DFT results

bcc W asymmetric Σ27 35.4° (1 -4 1)/(-11 -4 5) grain boundary with interstitial O, site 80 of 88, sorted from most to least stable with an ML potential, 0.78 solute atoms nm⁻² | r²SCAN (remark: not checked against measurements; it moved off that site as it relaxed) | ΔE_seg (reference: solute at its most stable site in bulk W, negative = favourable): -0.90 eV